First-principles data

At the GGA-PBEsol level, the (100) surface of Mg2LaSnGe in I4mm (13.2 Å film) shows an E_vac − EF of 3.72 eV.
According to mBJ, K4Cu2SbBi in Amm2, orthorhombic has a hole effective mass (harmonic mean over directions) of 0.810 m_0.